Computed values

* tetragonal Y5NiSe4 (No. 87): PBEsol bulk elastic modulus 80 GPa
* hexagonal Pd6Ge2As (No. 189): PET-OMat-S (machine-learned potential) bulk elastic modulus 147 GPa
* NaAg3ZrSe2S2 (Cmm2): BLYP bulk elastic modulus 24 GPa
* trigonal Ca2In2S5 (No. 164): rVV10 bulk elastic modulus 42 GPa
* monoclinic InGaS2 (No. 12): r2SCAN+D3(BJ) bulk elastic modulus 34 GPa
* tetragonal Ti2FePtSb2 (No. 122): PBEsol bulk elastic modulus 156 GPa
* rhombohedral In4Bi3SbS8 (No. 166): MACE-MPA-0 (machine-learned potential) bulk elastic modulus 69 GPa
* hexagonal Mg4IrPtSi2 (No. 187): PBEsol bulk elastic modulus 113 GPa
* tetragonal CaRu4Ge6 (No. 121): PBEsol bulk elastic modulus 147 GPa
* tetragonal Sr2RhAuC (No. 123): PBEsol bulk elastic modulus 70 GPa
* rhombohedral Cd2HgZn2Se5 (No. 160): Stillinger-Weber (force field) bulk elastic modulus 58 GPa
* tetragonal Sc3PdNi2 (No. 123): PBEsol bulk elastic modulus 121 GPa